Computed values

When the point defect Sb_{Rh} in A15 Nb₃Rh (site fraction 1/8) is calculated with DFT-LDA, the substitutional energy is 0.20 eV.